With LAK on r2SCAN geometries, we obtain for monoclinic Ga2O3 (β phase, C2/m) with a substitutional Zr density of 9.5×10²⁰/cm³ (2.5% of the Ga lattice sites) (periodically repeated neutral dopants, site with 6 O neighbors, r2SCAN lattice constants of the pristine host, no SOC) (remark: the same calculation in HSE06 missed its lab check) a theoretical bandgap shift of the undoped host with the same number of added electrons and a uniform compensating background of -0.005 eV, an absorption-edge blueshift for the pristine host with as many added electrons and a uniform compensating background of 1.024 eV, an optical mass m_opt with the donors replaced by host atoms and jellium at the same free-electron count of 0.427 m₀ and an unscreened plasma frequency of the undoped host with the same number of electrons in a jellium background of 1.75 eV.

With HSE06 on r2SCAN geometries, we obtain for In-substituted Si3Ge (P-4m2, 6.25% of Ge atoms replaced, dopant density 7.5×10²⁰ cm⁻³) (atomically ordered alloy, neutral dopants on a regular lattice, r2SCAN cell of the dopant-free crystal, SOC off) (remark: this method missed its lab check) a theoretical change in Eg on adding as many holes to the undoped host in jellium of -0.022 eV, an optical mass of the pristine host at the same hole density with compensating jellium of 0.343 m₀ and an unscreened ħω_p (undoped host, same hole concentration in jellium) of 1.74 eV.

Calculations on GaAs (F-43m) with Ge on 6.25% of the Ga sites (1.4×10²¹ cm⁻³) (periodic array of neutral dopants, at the undoped r2SCAN lattice, no spin-orbit coupling) with LAK on r2SCAN geometries (remark: the same calculation in HSE06 missed its lab check) yield a theoretical bandgap shift of the undoped host with the same number of added electrons and a uniform compensating background of -0.011 eV.

Calculations on silicon (space group Fd-3m) substitutionally doped with gallium to 2.3×10²⁰ atoms/cm³ (0.463 atomic percent) (neutral dopants in a periodic supercell, undoped r2SCAN lattice parameters, without SOC) with LAK on r2SCAN geometries (remark: the same calculation in HSE06 missed its lab check) yield a theoretical change in Eg on adding as many holes to the undoped host in jellium of 0.005 eV, an optical mass of the pristine host at the same hole density with compensating jellium of 0.349 m₀ and an unscreened ħω_p (undoped host, same hole concentration in jellium) of 0.952 eV.